Calculated properties

With DFT-PBEsol, we obtain for the (11-20) surface of LaAgF4 [R-3m] (8.3 Å film) an E_vac − E_CBM of 2.85 eV. With DFT-PBE, we obtain for the (110) face of coloradoite (mercuric telluride) (t_film = 9.4 Å) an E_vac − E_CBM of 4.34 eV. In experiments on HgTe (F-43m), the electron affinity is 5.5 eV. Calculations on a freestanding sheet of MoSSe [C2/m, No. 12] (layer count 2) with r2SCAN+rVV10 yield an E_vac − E_CBM of 4.19 eV. Calculations on a freestanding sheet of Sn6MgZnO8 with DFT-r2SCAN (remark: doubtful) yield an E_vac − E_CBM of 2.05 eV.